Simulation summary

According to r2SCAN+rVV10, a free-standing (110) slab of polar orthorhombic (Pca21) Hf$_{0.5}$Zr$_{0.5}$O$_2$ with 8 cation layers (P along c, Hf and Zr ordered on alternate planes, F substituted for 3 O per 37 Å² on each face, 2 F per O removed) (remark: not checked against measurements; it may have no barrier to the lower form; only metastable) has a mean Bader charge of the cations in cation layer 1, counted inward from the surface and averaged over the two faces of 2.73 e, a mean Bader charge of the cations in cation layer 2, counted inward from the surface and averaged over the two faces of 2.71 e, a mean Bader charge of the cations in cation layer 3, counted inward from the surface and averaged over the two faces of 2.69 e and a mean Bader charge of the cations in cation layer 4, counted inward from the surface and averaged over the two faces of 2.67 e. According to r2SCAN+rVV10, a substrate-free HfO$_2$ film 5 cation layers thick, cut parallel to the (111) plane of the non-polar Pbcn crystal (4.9 × 5.7 × 5.2 Å cell setting, -3% equibiaxial strain, adsorbate-free) (remark: not checked against measurements; the film left that phase as it relaxed, and what it became depends on the search) has a mean Bader charge of the cations in cation layer 1, counted inward from the surface and averaged over the two faces of 2.63 e, a mean Bader charge of the cations in cation layer 2, counted inward from the surface and averaged over the two faces of 2.66 e and a mean Bader charge of the cations in cation layer 3, counted inward from the surface and averaged over the two faces of 2.66 e. At the r2SCAN+rVV10 level, an unsupported (011) nanosheet comprising 8 cationic layers of m-ZrO$_2$ (P21/c) (uncapped, lattice free to relax in plane, pre-relaxation areas) (remark: not checked against measurements) shows a mean Bader charge of the cations in cation layer 1, counted inward from the surface and averaged over the two faces of 2.60 e, a mean Bader charge of the cations in cation layer 2, counted inward from the surface and averaged over the two faces of 2.66 e, a mean Bader charge of the cations in cation layer 3, counted inward from the surface and averaged over the two faces of 2.67 e and a mean Bader charge of the cations in cation layer 4, counted inward from the surface and averaged over the two faces of 2.67 e. At the r2SCAN+rVV10 level, a substrate-free ultrathin film of anatase-type TiO$_2$ (parent space group I41/amd, (100) orientation, 8 cation layers) (2×1 supercell, 2 H$_2$O adsorbed on each surface per 72 Å² cell) (remark: not checked against measurements) shows a mean Bader charge of the cations in cation layer 1, counted inward from the surface and averaged over the two faces of 2.33 e, a mean Bader charge of the cations in cation layer 2, counted inward from the surface and averaged over the two faces of 2.35 e, a mean Bader charge of the cations in cation layer 3, counted inward from the surface and averaged over the two faces of 2.36 e and a mean Bader charge of the cations in cation layer 4, counted inward from the surface and averaged over the two faces of 2.36 e.